When the reaction WCl4* + H2 → WHCl3* + HCl on TiN(111) with 1 ML of O in the next N positions and H on 1/3 of the O, holding the O-WCl4* left by O-H* + WCl5 → O-WCl4* + HCl (supercell area of 0.93 nm²) is calculated with r2SCAN+rVV10 (remark: the precursor's own reaction is doubtful), the length of the new W-H bond in the product is 1.67 Å.